Computed values

When Sc-substituted wurtzite AlN (41.7% cation-site substitution) ((0001) thin film, in-plane biaxial strain 0%, one Al₂₈Sc₂₀N₄₈ quasirandom supercell, homogeneous ferroelectric switching along the path through the planar h-BN-like configuration) is calculated with r²SCAN, the half the switched polarization along c is 104.5 μC/cm². We ran r2SCAN+rVV10 on wurtzite GaN ((0001) film at +2% biaxial strain, uniform polarization reversal through the layered hexagonal structure) and found that its half the switched polarization along c is 126.8 μC/cm², its mean distance moved by the anions relative to the cations is 1.214 Å and its Z* of an anion averaged over its travel is -3.04 e. We ran GGA-PBEsol on Sc-substituted wurtzite GaN (41.7% cation-site substitution) ((0001) thin film, in-plane biaxial strain +3%, one Ga₂₈Sc₂₀N₄₈ quasirandom supercell, homogeneous ferroelectric switching along the path through the planar h-BN-like configuration) and found that its half the switched polarization along c is 90.0 μC/cm². When wurtzite Al0.67Sc0.33N with Y on 8.33% of the cation sites ((0001) film at 0% biaxial strain, one quasi-random Al28Sc16Y4N48 cell, uniform polarization reversal through the layered hexagonal structure) is calculated with LDA, the half the switched polarization along c is 98.7 μC/cm². When Ga-substituted wurtzite Al₀.₆₇Sc₀.₃₃N (8.33% cation-site substitution) ((0001) thin film, in-plane biaxial strain +2%, one Al₂₈Sc₁₆Ga₄N₄₈ quasirandom supercell, homogeneous ferroelectric switching along the path through the planar h-BN-like configuration) is calculated with LDA, the half the switched polarization along c is 92.7 μC/cm². We ran GGA-PBEsol on wurtzite Ga0.75Sc0.25N with Gd on 8.33% of the cation sites (stress-free, one quasi-random Ga32Sc12Gd4N48 cell, uniform polarization reversal through the layered hexagonal structure) and found that its half the switched polarization along c is 113.4 μC/cm². When wurtzite ZnO with Mg on 33.3% of the cation sites ((0001) film at -3% biaxial strain, one quasi-random Zn32Mg16O48 cell, uniform polarization reversal through the layered hexagonal structure) is calculated with LDA, the half the switched polarization along c is 98.6 μC/cm². When wurtzite-phase ZnO ((0001) epitaxial film, biaxial strain of 0%, spatially uniform P reversal passing through hexagonal BN-like layers) is calculated with GGA-PBEsol, the half the switched polarization along c is 85.6 μC/cm². We ran r²SCAN on wurtzite ZnO with Mg on 66.7% of the cation sites ((0001) film at -3% biaxial strain, one quasi-random Mg32Zn16O48 cell, uniform polarization reversal through the layered hexagonal structure) and found that its half the switched polarization along c is 92.0 μC/cm². We ran LDA on Mg-substituted wurtzite ZnO (50% cation-site substitution) ((0001) thin film, in-plane biaxial strain 0%, one Zn₂₄Mg₂₄O₄₈ quasirandom supercell, homogeneous ferroelectric switching along the path through the planar h-BN-like configuration) and found that its half the switched polarization along c is 82.6 μC/cm². When wurtzite Al0.75Sc0.25N with Ga on 8.33% of the cation sites ((0001) film at -1% biaxial strain, one quasi-random Al32Sc12Ga4N48 cell, uniform polarization reversal through the layered hexagonal structure) is calculated with GGA-PBEsol, the half the switched polarization along c is 123.2 μC/cm². When Sc-substituted wurtzite AlN (25% cation-site substitution) ((0001) thin film, in-plane biaxial strain 0%, one Al₃₆Sc₁₂N₄₈ quasirandom supercell, homogeneous ferroelectric switching along the path through the planar h-BN-like configuration) is calculated with r2SCAN+rVV10, the half the switched polarization along c is 116.9 μC/cm², the mean distance moved by the anions relative to the cations is 1.090 Å and the Z* of an anion averaged over its travel is -3.00 e. When Sc-substituted wurtzite GaN (33.3% cation-site substitution) ((0001) thin film, in-plane biaxial strain +2%, one Ga₃₂Sc₁₆N₄₈ quasirandom supercell, homogeneous ferroelectric switching along the path through the planar h-BN-like configuration) is calculated with r²SCAN, the half the switched polarization along c is 106.1 μC/cm². When wurtzite GaN with B on 16.7% of the cation sites ((0001) film at -1% biaxial strain, one quasi-random Ga40B8N48 cell, uniform polarization reversal through the layered hexagonal structure) is calculated with LDA, the half the switched polarization along c is 148.9 μC/cm². When wurtzite-structure Al₀.₇₅Sc₀.₂₅N with 12.5% anion-site occupancy by oxygen and 4.17% charge-compensating metal-site vacancies (fully relaxed, one Al₃₄Sc₁₂N₄₂O₆ SQS, uniform switching through the layered hexagonal (P6_3/mmc) structure) is calculated with r2SCAN+rVV10, the half the switched polarization along c is 106.5 μC/cm², the mean distance moved by the anions relative to the cations is 1.037 Å and the Z* of an anion averaged over its travel is -2.88 e. When Mg/O co-substituted wurtzite Al₀.₇₅Sc₀.₂₅N (4.17% of cation sites Mg, 4.17% of anion sites O) (fully relaxed, one Al₃₄Sc₁₂Mg₂N₄₆O₂ SQS, uniform switching through the layered hexagonal (P6_3/mmc) structure) is calculated with LDA, the half the switched polarization along c is 113.6 μC/cm². When B-substituted wurtzite AlN (16.7% cation-site substitution) ((0001) thin film, in-plane biaxial strain -1%, one Al₄₀B₈N₄₈ quasirandom supercell, homogeneous ferroelectric switching along the path through the planar h-BN-like configuration) is calculated with r²SCAN, the half the switched polarization along c is 147.4 μC/cm². When Sc-substituted wurtzite GaN (16.7% cation-site substitution) ((0001) thin film, in-plane biaxial strain -1%, one Ga₄₀Sc₈N₄₈ quasirandom supercell, homogeneous ferroelectric switching along the path through the planar h-BN-like configuration) is calculated with GGA-PBEsol, the half the switched polarization along c is 130.5 μC/cm². When Y-substituted wurtzite AlN (16.7% cation-site substitution) ((0001) thin film, in-plane biaxial strain +2%, one Al₄₀Y₈N₄₈ quasirandom supercell, homogeneous ferroelectric switching along the path through the planar h-BN-like configuration) is calculated with LDA, the half the switched polarization along c is 109.3 μC/cm². We ran LDA on wurtzite GaN with Y on 16.7% of the cation sites (stress-free, one quasi-random Ga40Y8N48 cell, uniform polarization reversal through the layered hexagonal structure) and found that its half the switched polarization along c is 122.7 μC/cm². We ran LDA on wurtzite-type AlN with Y substituting 25% of the cations in c-axis-oriented columns (mechanically free, Al₃₆Y₁₂N₄₈ cell, homogeneous polarity inversion along the layered hexagonal pathway) and found that its half the switched polarization along c is 112.9 μC/cm². When Sc-substituted wurtzite GaN (8.33% cation-site substitution) ((0001) thin film, in-plane biaxial strain -3%, one Ga₄₄Sc₄N₄₈ quasirandom supercell, homogeneous ferroelectric switching along the path through the planar h-BN-like configuration) is calculated with r2SCAN+rVV10, the half the switched polarization along c is 143.7 μC/cm², the mean distance moved by the anions relative to the cations is 1.380 Å and the Z* of an anion averaged over its travel is -2.87 e. We ran r2SCAN+rVV10 on hexagonal wurtzite Al₀.₆₇Sc₀.₃₃N having Mg on 6.25% of its cation sites and compensating vacancies on 2.08% of its N sites (fully relaxed, one Al₂₉Sc₁₆Mg₃N₄₇ SQS, uniform switching through the layered hexagonal (P6_3/mmc) structure) and found that its half the switched polarization along c is 103.2 μC/cm², its mean distance moved by the anions relative to the cations is 1.009 Å and its Z* of an anion averaged over its travel is -3.04 e. When wurtzite GaN with Y on 33.3% of the cation sites ((0001) film at -1% biaxial strain, one quasi-random Ga32Y16N48 cell, uniform polarization reversal through the layered hexagonal structure) is calculated with GGA-PBEsol, the half the switched polarization along c is 111.6 μC/cm².